Calculated properties

We ran r2SCAN on the (10-1) surface plane of WSiO5 (C2/c) (terminated by a half-occupied layer of SiO over O, from the bulk band edges) and found that its electron affinity (EA) is 6.50 eV.
When Si-site P in β-silicon carbide (in the growth that favours it most) is calculated with r2SCAN with HSE06 band edges (remark: further charges may be stable), the formation energy (EF = Eg/2) is -0.32 eV.
We ran r2SCAN+rVV10 with HSE06 band edges on N on Se's site in CdIn4As4Se (R3m) (in the growth that favours it most) and found that its E_form at the VBM (q = 0) is 2.49 eV and its E_form at the VBM (q = -1) is 2.53 eV.
When In-site Mg in hexagonal GaInO3 is calculated with HSE06, the full width at half maximum of the emission band at 300 K for electron capture at charge 0 is 0.65 eV.
When the (010) surface plane of ordered Cd0.2Zn0.8Te0.8Se0.2 (Imm2) (terminated by Te over Zn and Zn, from the bulk band edges) is calculated with HSE06, the VBM depth below vacuum is 5.71 eV.
We ran r2SCAN with HSE06 band edges on Cu-site Cr in wittichenite Cu3BiS3 (site 4a at 0.06 0.17 0.6, in the growth that favours it most) and found that its formation energy (EF = Eg/2) is 1.67 eV.
When the (11-20) surface of rhombohedral LaGaO3 (R-3c) (ending in 2 O over O) is calculated with r2SCAN, the outward displacement of the outermost O atoms relative to the slab centre is -0.22 Å.
We ran r2SCAN+rVV10 on a randomly substituted solid solution of Si(S1−xSex)2 (x = 0.111) (Ibam) and found that its alloy formation energy relative to the end members is 1.9 meV atom⁻¹, its interaction parameter Ω is 0.028 eV per shared site, its D_calc is 2.29 g/cm3 and its V/V_Vegard − 1 is 0.3 %.
When F on S's site in BiGa2S4 (P4/nnc) is calculated with r2SCAN with HSE06 band edges (remark: further charges may be stable), the zero-phonon line (ZPL) for hole capture at q = -1 is 1.89 eV, the lattice reorganization energy λ (h⁺ capture, initial q = -1) is 1.06 eV, the average phonon energy for hole capture in charge state -1 is 17 meV, the HR factor S, lower limit (h⁺ capture, charge state -1) is 64.4, the classical nonradiative hole-trapping barrier (defect charge -1 before capture) is 0.16 eV and the peak emission energy Eem for hole capture at charge -1 (if radiative) is 0.83 eV.
When Te-site F in defect chalcopyrite zinc aluminum telluride is calculated with r2SCAN+rVV10 with HSE06 band edges, the zero-phonon line (ZPL) for electron capture at q = 0 is 1.49 eV, the relaxation energy for electron capture in charge state 0 is 1.12 eV, the ⟨ħω⟩ (e⁻ capture, initial q = 0) is 17 meV, the Huang–Rhys factor (lower bound) for electron capture in the 0 charge state is 66.8 and the classical electron capture barrier ΔEb (initial charge 0) is 0.03 eV.
We ran r2SCAN+rVV10 on Cu(IO3)2 (P21/m) and found that its energy per unit area required to peel a layer from the bulk is 38.1 meV/Å², its layer exfoliation energy (ΔE_exf) is 66 meV atom⁻¹ and its monolayer E_vac − E_VBM is 5.84 eV.
When the (010) surface plane of IrLaGe2 (Cmcm) (terminated by Ge over La) is calculated with r2SCAN, the outward displacement of the outermost Ge atoms relative to the slab centre is -0.11 Å.
When a missing N atom in Ca5Si2N6 (C2/m) (site 4i at 0.36 0 0.07) is calculated with r2SCAN with HSE06 band edges (remark: further charges may be stable), the zero-phonon line (ZPL) for hole capture at q = -1 is 2.46 eV, the lattice reorganization energy λ (h⁺ capture, initial q = -1) is 0.74 eV, the average phonon energy for hole capture in charge state -1 is 66 meV, the HR factor S, lower limit (h⁺ capture, charge state -1) is 11.1, the classical nonradiative hole-trapping barrier (defect charge -1 before capture) is 1.00 eV and the peak emission energy Eem for hole capture at charge -1 (if radiative) is 1.72 eV.
We ran DD-RSH-CAM on Zr-site Co in t-zirconium oxide (remark: further charges may be stable) and found that its triple donor level (+3/+2) above Ev is 0.62 eV, its triple donor level (+3/+2) below Ec is 6.04 eV, its transition level (+2/-1) above Ev is 1.97 eV, its transition level (+2/-1) below Ec is 4.69 eV, its double acceptor level (-1/-2) above Ev is 2.50 eV and its double acceptor level (-1/-2) below Ec is 4.15 eV.
When the (101) surface plane of AlPt2Ti2Sb (I-42d) (terminated by a half-occupied layer of Pt over TiSb, from the bulk band edges) is calculated with r2SCAN, the VBM depth below vacuum is 4.59 eV.
We ran r2SCAN+rVV10 with HSE06 band edges on Sb on Ca's site in Ca2Sb2S5 (P21/c) (site 4e at 0.11 0.22 0.31, in the growth that favours it most) and found that its E_form at the VBM (q = +1) is -0.30 eV, its E_form at the VBM (q = 0) is 1.28 eV, its E_form at the VBM (q = -1) is 2.93 eV, its E_form at the VBM (q = -2) is 5.26 eV and its E_form at the VBM (q = -3) is 6.99 eV.
We ran r2SCAN on a neutral missing Sr atom in Ru2SrO6 (P-31m) (Sr-rich) and found that its energy of formation with atoms fixed at their unrelaxed positions is 10.10 eV and its net moment change is 0.0 Bohr magnetons.
When the (001) surface plane of AlPd5I2 (I4/mmm) (terminated by I over 2 Pd) is calculated with r2SCAN+rVV10, the outward displacement of the outermost I atoms relative to the slab centre is 0.02 Å.
When C4H5EuN2O7S (P2_1/c) is calculated with HSE06, the computed bandgap in the monolayer limit is 3.00 eV.
We ran r2SCAN with HSE06 band edges on Sc on Mg's site in LiMg4Os2H13 (P63/mmc) (site 4f at 1/3 2/3 0.55, in equilibrium with the phases into which the crystal would decompose) (remark: further charges may be stable) and found that its formation energy (EF = Eg/2) is -0.35 eV.
When the (11-20) surface plane of V3Ta2Si (P6_3/mmc) (terminated by Ta2VSi over 2 V and, on the other side, terminated by 2 V over Ta2VSi) is calculated with r2SCAN, the average surface formation energy is 2.75 J/m^2 and the isotropic part of the mean tensile surface stress is 2.9 N/m.
When a randomly substituted solid solution of GdVxFe1−xO3 (x = 0.25) (Pnma) is calculated with r2SCAN+U, the mean magnitude of ms(Gd) inside atomic spheres is 6.85 Bohr magnetons, the mean magnitude of ms(Fe) inside atomic spheres is 3.93 Bohr magnetons and the mean magnitude of ms(V) inside atomic spheres is 1.43 Bohr magnetons.
We ran r2SCAN+rVV10 on 2H-niobium diselenide and found that its net spin moment is 0.29 μB per atom.
We ran r2SCAN on the C–C complex (C(N)–C(N)) in hexagonal gallium(III) nitride and found that its transition level (+2/-1) above Ev is 0.41 eV and its double acceptor level (-1/-2) above Ev is 1.28 eV.